[harmonic transition-state theory on rev-vdW-DF2] reaction Ni(CH2CHCH2)(Cp)* → Ni(CH2CHCH2)* + (Cp)* on Ni-terminated δ-Ni2Si(100) (axes b < a < c) precovered with 7.6 H per nm², slab area 1.05 × 10⁻¹⁴ cm² per cell (remark: this method missed its lab check on clean surfaces' barriers; the layer rearranges into a higher form than its reference, and a lower one may exist; may be too fast, as any rise to the separated fragments isn't counted): log10 of the reactive sticking coefficient at 300 °C, neglecting site blocking by the layer = 0.0